Computed values

Calculations on the δ-zinc dichloride (100) surface (film 6.4 angstroms in thickness) with PBE0@PBE yield an electron affinity of 2.2 eV.